When gaseous WO2H(OiPr)⁻ (doublet, anion of: hydrido(isopropoxo)dioxotungsten) is calculated with ωB97X-D3(BJ), the length of the shortest bond between central W and ligand O is 1.745 angstrom, the longest W(center)–O(ligand) distance is 1.980 angstrom, the central atom–ligand distance d(W–H) is 1.758 angstrom, the smallest angle between W–H and W–O bonds at the same W atom is 87 °, the largest H–W–O bond angle is 111 ° and the smallest angle subtended at tungsten by two bonded oxygen atoms is 113 °.
When gaseous WO(OH) (name: hydroxooxotungsten) is calculated with ωB97X-D3(BJ), the length of the shortest bond between central W and ligand O is 1.699 angstrom, the longest W(center)–O(ligand) distance is 1.904 angstrom and the O–W–O angle is 145 °.
We ran ωB97X-D3(BJ) on gaseous WOF4(OMe2) (name: (dimethyl ether)tetrafluorooxotungsten) and found that its length of the shortest bond between central W and ligand O is 1.672 angstrom, its longest W(center)–O(ligand) distance is 2.342 angstrom, its central atom–ligand distance d(W–F) is 1.863 angstrom, its smallest angle subtended at tungsten by two bonded fluorine atoms is 88 °, its largest F–W–F bond angle is 159 ° and its smallest angle between W–F and W–O bonds at the same W atom is 79 °.